Computed values

an O vacancy near the interface of amorphous Al2O3 on amorphous SiO2, 1.2 Å into the amorphous Al2O3 from interface 2, total charge +1, reaction: H in the O vacancy → the vacancy + H on a nearby anion; DFT (r2SCAN) (remark: one path at one site in one model; may include a change elsewhere in the stack; more than one step, with one saddle converged; only H's modes are counted; not checked against measurements); zero-point vibrational energy (ZPVE) correction to the forward barrier height, with H: -0.078 eV; ZPE correction to the forward barrier (D): -0.055 eV; ΔE<sub>ZPE</sub>,rev (H): -0.144 eV; ZPE(transition state) − ZPE(final state) for deuterium: -0.102 eV; ZPE correction to ΔE<sub>rxn</sub> with ordinary hydrogen (protium): 0.067 eV; ZPE correction to the reaction energy (D): 0.047 eV
ordinary bond between two C atoms close to where SiO<sub>2</sub> meets the polar faces of 4H-SiC (interface model 4), 1.1 Å into the 4H-SiC from interface 1, the Si face, (0001), of 4H-SiC against SiO2, total charge +1, reaction: among the atoms of C-H-C, a step that breaks C-H and forms C-C and O-H; DFT (r2SCAN) (remark: one path at one site in one model; a more direct path may be much lower; the products have a lower arrangement; only H's modes are counted; not checked against measurements); zero-point vibrational energy (ZPVE) correction to the forward barrier height, with H: -0.111 eV; ZPE correction to the forward barrier (D): -0.078 eV; ΔE<sub>ZPE</sub>,rev (H): -0.144 eV; ZPE(transition state) − ZPE(final state) for deuterium: -0.102 eV; ZPE correction to ΔE<sub>rxn</sub> with ordinary hydrogen (protium): 0.033 eV; ZPE correction to the reaction energy (D): 0.024 eV
O-Hf2 dangling bond near the amorphous-HfO<sub>2</sub>/monolayer-WS<sub>2</sub> heterointerface, 1.5 Å into the amorphous HfO2 from interface 2, total charge 0, reaction: O-H → bare O + H on a nearby anion; r2SCAN+rVV10 (remark: one path at one site in one model; only H's modes are counted; not checked against measurements); zero-point vibrational energy (ZPVE) correction to the forward barrier height, with H: -0.146 eV; ZPE correction to the forward barrier (D): -0.104 eV; ΔE<sub>ZPE</sub>,rev (H): -0.145 eV; ZPE(transition state) − ZPE(final state) for deuterium: -0.103 eV; ZPE correction to ΔE<sub>rxn</sub> with ordinary hydrogen (protium): -0.001 eV; ZPE correction to the reaction energy (D): -0.001 eV
regular Al-O bond near the interface of an amorphous Al<sub>2</sub>O<sub>3</sub> film on SnO(001), 0.4 Å into the amorphous Al2O3 from interface 1, total charge 0, reaction: Al-O + H2O → Al-OH + H-O; r2SCAN+rVV10 (remark: one path at one site in one model; may include a change elsewhere in the stack; only H's modes are counted, with one too many at the saddle; not checked against measurements); zero-point vibrational energy (ZPVE) correction to the forward barrier height, with H: -0.057 eV; ZPE correction to the forward barrier (D): -0.040 eV; ΔE<sub>ZPE</sub>,rev (H): -0.045 eV; ZPE(transition state) − ZPE(final state) for deuterium: -0.032 eV; ZPE correction to ΔE<sub>rxn</sub> with ordinary hydrogen (protium): -0.012 eV; ZPE correction to the reaction energy (D): -0.008 eV
reaction Ni(iPr-amd)2* → Ni(CH3CH(CH2)NC(CH3)NCH(CH3)CH3)(iPr-amd)* + H* on Al/Ni-terminated NiAl(110) precovered with 0.6 iPr-amd per nm², 1.64 nm² cell, iPr-amd: N,N'-diisopropylacetamidinate; rev-vdW-DF2; ZPE(TS) − ZPE(reactant state): -0.17 eV
near-interface Si dangling bond with three Si back-bonds at Al<sub>2</sub>O<sub>3</sub>/Si(001), 0.9 Å into the Si from interface 1, the upper (001) face of Si against Al2O3, total charge -1, reaction: Si-H → H in one of that atom's back bonds; DFT (r2SCAN) (remark: one path at one site in one model; more than one step, with one saddle converged; only H's modes are counted; the same calculation in HSE06 missed its lab check); zero-point vibrational energy (ZPVE) correction to the forward barrier height, with H: -0.072 eV; ZPE correction to the forward barrier (D): -0.051 eV; ΔE<sub>ZPE</sub>,rev (H): -0.072 eV; ZPE(transition state) − ZPE(final state) for deuterium: -0.051 eV; ZPE correction to ΔE<sub>rxn</sub> with ordinary hydrogen (protium): 0.000 eV; ZPE correction to the reaction energy (D): 0.000 eV
N vacancy near the interface of a SiO<sub>2</sub> layer on the polar faces of GaN, 3.9 Å into the GaN from interface 1, the Ga face, (0001), of GaN against SiO2, total charge +1, reaction: the N vacancy + H2 → 2 H on its cations; DFT (r2SCAN) (remark: one path at one site in one model; the H2 is bound to the site; the products have a lower arrangement; only H's modes are counted; not checked against measurements); zero-point vibrational energy (ZPVE) correction to the forward barrier height, with H: -0.076 eV; ZPE correction to the forward barrier (D): -0.054 eV; ΔE<sub>ZPE</sub>,rev (H): -0.014 eV; ZPE(transition state) − ZPE(final state) for deuterium: -0.010 eV; ZPE correction to ΔE<sub>rxn</sub> with ordinary hydrogen (protium): -0.062 eV; ZPE correction to the reaction energy (D): -0.044 eV
O vacancy near the Al<sub>2</sub>O<sub>3</sub>/As-terminated In<sub>0.5</sub>Ga<sub>0.5</sub>As(001) interface, 5.2 Å into the amorphous Al2O3 from interface 1, the upper As-terminated (001) face of In0.5Ga0.5As against Al2O3, total charge +2, reaction: H in the O vacancy + H on a nearby anion → the vacancy + H2; DFT (r2SCAN) (remark: one path at one site in one model; the bonds that change differ from those named; an end point may not be fully relaxed; may include a change elsewhere in the stack; the top is that of another move than the named bonds'; more than one step, with one saddle converged; the path dips below its start; the reactants have a lower arrangement; only H's modes are counted, with one too many at the saddle; not checked against measurements); zero-point vibrational energy (ZPVE) correction to the forward barrier height, with H: -0.118 eV; ZPE correction to the forward barrier (D): -0.084 eV; ΔE<sub>ZPE</sub>,rev (H): -0.005 eV; ZPE(transition state) − ZPE(final state) for deuterium: -0.003 eV; ZPE correction to ΔE<sub>rxn</sub> with ordinary hydrogen (protium): -0.113 eV; ZPE correction to the reaction energy (D): -0.080 eV